First-principles data

compound & symmetry & system & theory & remark & result \\
\hline
IrAl & Pm3̄m & off-center substitutional N at the Ir site & PBEsol & not checked against measurements; may not be converged with the cell's size & E_f − E_f,min for N sites, Ir-rich limit bounded by zero native defect formation energy 0.00 eV; E_f − E_f,min for N sites, Al-rich limit bounded by zero native defect formation energy 0.00 eV; formation energy relative to the most stable N site, at the midpoint of the chemical potential range 0.00 eV \\
rock salt MgO & - & point defect P_{O}, charge 0, spin 1/2, about D3d symmetry, nucleus: P with 6 Mg at 2.31 Å, part of the defect and with the most spin & HSE06 & - & spin-up minus spin-down electron count in the atom's Voronoi cell 0.594 electrons; net s-electron spin within the atom's projector augmented-wave sphere 0.007 electrons; spin-up minus spin-down p occupation in the atom's PAW sphere 0.387 electrons; d-orbital spin population in the atom's PAW sphere 0.001 electrons \\
α-GaN & - & Zn_{Ga}-O_{N}, net charge 0 e & r2SCAN & such values missed their lab check, which had only other elements & initial-state Ga 2p core-level shift (CLS) in binding energy vs. pristine bulk, mean over 3 atoms 2.5 Å from the defect centre 0.36 eV; initial-state Ga 2p core-level shift (CLS) in binding energy vs. pristine bulk, mean over 2 atoms 3.8 Å from the defect centre -0.15 eV; initial-state Ga 2p core-level shift (CLS) in binding energy vs. pristine bulk, mean over 2 atoms 4.0 Å from the defect centre -0.15 eV \\
4H-SiC & P6₃mc & O_{C}-O_{C}, 4H polytype, charge +1, spin 1/2, on the hexagonal site of C and the hexagonal site of C, about C1 symmetry, nucleus: Si with 3 C at 1.87 to 1.88 Å, with the most spin & r2SCAN on HSE06 geometries & this charge is never the stable one; the isotropic part lacks core polarization & isotropic HFCC of ²⁹Si -375 MHz; ²⁹Si anisotropic hyperfine parameter b (with A∥ = a + 2b) -48.0 MHz \\
2H-AlN & - & point defect Ge_{N}, charge +1, spin 1, about Cs symmetry, nucleus: N with 4 Al at 1.87 to 1.91 Å, 3.14 Å from the atom with the most spin, mean of 2 alike & HSE06 & - & principal component of A(¹⁴N) with the smallest absolute value 4.50 MHz; principal component of A(¹⁴N) with the second-largest magnitude 4.52 MHz; principal ¹⁴N hyperfine coupling constant of largest magnitude 10.7 MHz; core contribution to A_iso(¹⁴N) -1.92 MHz \\
bare Mo(110) & - & F atom (bonded to C; one of 3 alike) of intact adsorbed hexafluorobutadiene, coverage 0.89 per nm² & r2SCAN ΔSCF on r2SCAN+rVV10 geometries & not checked against measurements; at best metastable, as a reacted form is lower & shift in fluorine 1s binding energy, referred to the vacuum level by adding the adsorbate-free surface's work function, from that of C-bonded F lying 1.31 Å from its heavy neighbor in C₄F₆ vapor -4.12 eV; initial-state part of the F 1s shift (relative to F bonded to C in gaseous C4F6, 1.31 Å from its heavy neighbour, after adding the adsorbate-free surface's work function) -1.43 eV; final-state (screening) part of the F 1s shift (relative to F bonded to C in gaseous C4F6, 1.31 Å from its heavy neighbour, after adding the adsorbate-free surface's work function) -2.69 eV \\
amorphous InGaZnO4 (cooled at 270 K/ps) & - & Zn atom (bonded to 4 O; 3.61 Å from the defect) at interstitial H (charge -1; as H on metal; nearest metals Ga at 1.6 Å, Ga at 2.0 Å, In at 2.6 Å, Zn at 3.5 Å and Zn at 3.5 Å) & HSE06 on r2SCAN geometries & such values missed their lab check; a learned potential made the glass; usually not the lowest form at this charge & ⁶⁷Zn C_Q 14.4 MHz \\
reaction of the OH⁻ anion with GeH(GeH₃)(SiH₃)–SiH₃ (model compound for SiGe) that cleaves the Ge–Si linkage in water & - & 3 additional explicit water molecules, 1 M etchant, direct pathway without adduct formation & ωB97M-V/C-PCM//B3LYP-D4 & this method missed its lab check; ωB97M-V's barriers for Ge and SiGe are far above those from measured etch rates & Δ‡G at 25 °C (greatest increase from the reactants or any preceding local minimum) 123.7 kJ mol⁻¹; log10 of the reaction rate per bond in 1/s from the Eyring equation at 25 °C with 1 M etchant -8.9 \\
gaseous SnH3Br & - & name: bromotrihydridotin & ωB97X-D3(BJ) & - & zero-point energy 0.587 eV; min. harmonic vib. freq. 274 cm-1; highest harmonic vibrational frequency 2018 cm-1 \\
amorphous Si3N4 with 4.3 NH2 and 4.3 NH per nm² & - & reaction [C5H7O2]* + WCl5 → Cl* + [C5H7O2]WCl4 at a full inhibitor layer of acetylacetone (enol) (bound by Hacac + NH2* → C5H7O2* + NH3; 3.4 per nm²), 1.16 nm² cell, gas at 10 Pa & transition-state theory on optB88-vdW//r2SCAN+rVV10 & not checked against measurements; a higher saddle may lie on the way; from a constrained structure, not a true saddle; its edge-sharing tetrahedra may be unusually reactive; one patch of a glass that a learned potential made; the slab has a lower form; with estimated vibrations & Arrhenius activation energy referenced to the adsorbed state at 400 °C 4.15 eV; log k (base 10, k in s⁻¹) for the surface reaction from the adsorbed state at 400 °C -17.8; base-10 logarithm of the reverse rate coefficient in s⁻¹ at 400 °C -5.0; log10 of the reactive uptake coefficient at 400 °C -23.7 \\
Cl-covered α-cristobalite SiO₂(101), 4.9 Cl per nm² & - & etch step (*O)3SiCl + H2O(g) → (*O)3Si(OH) + HCl(g) (H2O replacing Cl), surface unit cell of 1.63 nm² & r2SCAN+rVV10 & this method missed its lab check on barriers; a higher saddle may lie on the way & intrinsic barrier from the adsorbed state 0.85 eV; transition-state energy relative to the separated reactants 0.55 eV; barrier for the reverse step, starting from the adsorbed products 1.01 eV; Ea,overall (largest rise from any state to a later one, incl. desorption) 0.85 eV \\
amorphous TiO₂ surface with an OH density of 4.1 nm⁻² & - & reaction HfCp(OMe)3 → Hf(C5H5)(OMe)2* + OMe* (HfCp(OMe)3 = (cyclopentadienyl)trimethoxohafnium), 1.46 nm² supercell, gas pressure 10 Pa & transition-state theory on HSE06-D3(BJ)//r2SCAN+rVV10 & r2SCAN+rVV10 missed its lab check on sticking probabilities; one patch of a glass that a learned potential made; the saddle may be that of another motion; with estimated vibrations & log k (base 10, k in s⁻¹) for the surface reaction from the adsorbed state at 250 °C 7.8 \\